Calculated properties

According to HSE06 on r2SCAN geometries, a Zn atom (bonded to 4 O; 3.89 Å from the defect) at an O vacancy holding one H (charge +1; as H on metal; the missing O was bonded to 2 In and 1 Zn; nearest metals In at 2.1 Å, Zn at 2.5 Å, Zn at 2.6 Å, In at 2.7 Å and Zn at 3.2 Å) in amorphous In-Ga-Zn-O (In:Ga:Zn = 2:1:2) (remark: such values missed their lab check; a learned potential made the glass) has a ⁶⁷Zn quadrupole coupling constant (C_Q) of 28.8 MHz.
At the rev-vdW-DF2 level, the band of the Si-O stretch of OH bonded to Si (mixed with the bend of OH bonded to Si; motion of the slab's own bonds; 5 modes per cell) at the reacting site before the step O-H* + SiH2I2 → O-SiH2I* + HI on SiO₂(101) (α-cristobalite, 4.9 single silanols/nm²) (1.6 nm² cell) (remark: such values missed their lab check in r2SCAN+rVV10) shows a mean harmonic wavenumber weighted by IR intensity of 894 cm-1.
At the r2SCAN+rVV10 level, a shorted capacitor of polar (Pca21) Hf0.5Zr0.5O2 (001) between W(110) electrodes (8 cation planes thick, ordered alloy, bcc W strained to fit the film, abrupt single-domain model, polarization counted from cubic fluorite, with Hf in place of all the outermost cations at its top interface, polarized toward the top interface, at the interface that the polarization points away from) (remark: not checked against measurements) shows a 2D density of O(film)···W(electrode) close contacts of 18.9 per nm², a shortest O(film)–W(electrode) distance of 2.06 Å, a ⟨d⟩ of O(film)–W(electrode) contacts of 2.18 Å, a 2D density of Zr(film)···W(electrode) close contacts of 13.9 per nm², a shortest Zr(film)–W(electrode) distance of 2.94 Å and a ⟨d⟩ of Zr(film)–W(electrode) contacts of 3.42 Å.
According to PBEsol on HSE06 geometries, Al on Ga's site next to Ca on Ga's site in β-Ga2O3 (C2/m) (charge +1, spin 1, on the Ga site with 6 O at a mean 2.00 Å and the Ga site with 6 O at a mean 2.00 Å, about C1 symmetry, nucleus: Ga with 6 O at 1.93 to 2.07 Å, 2.07 Å from the atom with the most spin) (remark: the isotropic part lacks core polarization) has a gallium-69 contact hyperfine constant of -19.8 MHz and a ⁶⁹Ga anisotropic hyperfine parameter b (A∥ = a + 2b) of -0.17 MHz.
At the B3LYP-D4/C-PCM level, the solvated second intermediate (INT2) in NH₂O⁻ cleavage of the Si-Si bond of cluster SiH(SiH₃)(OH)-SiH₃ (Si model) in aqueous solution (3 further explicit waters, etchant at 1 mol/L, associative path; at this point: with the bond broken and a new group on the center) shows a Si–Si_LG distance (LG: leaving group) of 4.250 Å.
At the RPBE level, a regular Ga-O bond near the interface of SiO₂ on the polar faces of GaN (0.0 Å into the GaN from interface 1, the Ga face, (0001), of GaN against SiO2, total charge 0, reaction: among the atoms of Ga-O + HF, a step that breaks Ga-O, Ga-F and O-H and forms Ga-F, Ga-O and O-H) (remark: one path at one site in one model; may include a change elsewhere in the stack; not checked against measurements) shows a reaction energy of -0.76 eV.
At the PBEsol in Quantum ESPRESSO on r2SCAN+rVV10 geometries level, an MFM capacitor at 0 V (ferroelectric: Pca21 HfO₂ (001), both electrodes: Si-terminated NiSi₂ (001)) (8 cation planes thick, fluorite-type NiSi2 strained to fit the film, abrupt single-domain model, polarization counted from cubic fluorite) (remark: not checked against measurements; the electrode is strained by up to 6.7%; an electrode reconstructed) shows an out-of-plane electric field Ez inside the film (negative if antiparallel to P) of -0.6 MV/cm.
At the r2SCAN+rVV10 on r2SCAN geometries level, Co interstitial in a-ZrSiO₄ (charge +2, mean over cells) (remark: not checked against measurements; a learned potential made the glass) shows an energy barrier to migrate 10 Å from the most stable site of 1.78 eV.